DFT results

formula	case	theory	remark	result
amorphous InGaZnO4 of low density (5.24 g/cm³)	In atom (bonded to 5 O at 2.05 to 2.22 Å), defect-free, quenched sample 1	LAK on r2SCAN geometries	such values missed their lab check, which had only other elements; a learned potential made the glass	¹¹⁵In quadrupole coupling C_Q (eQV_zz/h) -170 MHz
a-InGaZnO (In:Ga:Zn = 2:3:1)	In atom (bonded to 5 O and 1 H; to 5 O without the defect; 1.99 Å from the defect) at interstitial H (charge -1; as H on metal; nearest metals Ga at 1.8 Å, In at 2.0 Å, Ga at 2.8 Å, Ga at 3.0 Å and Ga at 3.2 Å)	HSE06 on r2SCAN geometries	such values missed their lab check, which had only other elements; a learned potential made the glass; usually not the lowest form at this charge	¹¹⁵In quadrupole coupling C_Q (eQV_zz/h) 250 MHz
a-InGaZnO (In:Ga:Zn = 3:1:2)	In atom (bonded to 5 O at 2.02 to 2.27 Å), undefected host, quenched structure no. 6	LAK on r2SCAN geometries	such values missed their lab check, which had only other elements; a learned potential made the glass	¹¹⁵In quadrupole coupling C_Q (eQV_zz/h) -326 MHz
am-In<sub>2</sub>O<sub>3</sub>	In atom (neighbours O at 2.11, 2.12, 2.17, 2.20, 2.25 and 2.54 Å; nearest metal In at 3.21 Å; 2.58 Å from the defect) at interstitial H (charge +1; as a hydroxyl; nearest metals In at 2.6 Å, In at 2.6 Å, In at 2.6 Å, In at 3.1 Å and In at 3.5 Å)	LAK on r2SCAN geometries	such values missed their lab check, which had only other elements; a learned potential made the glass	¹¹⁵In quadrupole coupling C_Q (eQV_zz/h) 215 MHz; asymmetry parameter η of the electric field gradient tensor 0.69
a-InGaZnO (In:Ga:Zn = 4:1:1)	In atom (bonded to 6 O; 2.97 Å from the defect) at interstitial H (charge -1; as a hydroxyl; nearest metals In at 2.5 Å, Zn at 2.6 Å, In at 2.7 Å, In at 2.7 Å and In at 3.0 Å)	LAK on r2SCAN geometries	such values missed their lab check, which had only other elements; a learned potential made the glass; it may ionize in a larger cell; metals trap two of the electrons, and in HSE06 such forms are almost never as stable as charge +1	¹¹⁵In quadrupole coupling C_Q (eQV_zz/h) -117 MHz
a-InGaZnO (In:Ga:Zn = 10:1:1)	In atom (neighbours O at 2.07, 2.09, 2.12, 2.18 and 2.22 Å; nearest metal Zn at 3.30 Å; 2.28 Å from the defect) at an O vacancy (charge +2; the missing O was bonded to 3 In and 1 Zn; nearest metals Zn at 2.1 Å, In at 2.2 Å, In at 2.3 Å, In at 2.3 Å and Ga at 3.4 Å)	r2SCAN	such values missed their lab check, which had only other elements; a learned potential made the glass	¹¹⁵In quadrupole coupling C_Q (eQV_zz/h) 253 MHz; asymmetry parameter η of the electric field gradient tensor 0.51
amorphous indium-gallium oxide (3:1 In:Ga)	In atom (bonded to 5 O; 3.76 Å from the defect) at an O vacancy (charge 0; the missing O was bonded to 4 In; nearest metals In at 1.9 Å, In at 2.1 Å, In at 2.3 Å, In at 3.0 Å and Ga at 3.2 Å)	r2SCAN	such values missed their lab check, which had only other elements; a learned potential made the glass; it may ionize in a larger cell	¹¹⁵In quadrupole coupling C_Q (eQV_zz/h) 247 MHz; asymmetry parameter η of the electric field gradient tensor 0.81
a-InGaZnO (In:Ga:Zn = 2:1:1)	In atom (bonded to 6 O; 3.92 Å from the defect) at an O vacancy (charge 0; the missing O was bonded to 2 In, 1 Ga and 1 Zn; nearest metals Zn at 1.4 Å, In at 2.3 Å, In at 2.4 Å, Ga at 2.4 Å and Zn at 3.5 Å)	HSE06 on r2SCAN geometries	such values missed their lab check, which had only other elements; a learned potential made the glass; it may ionize in a larger cell	¹¹⁵In quadrupole coupling C_Q (eQV_zz/h) 363 MHz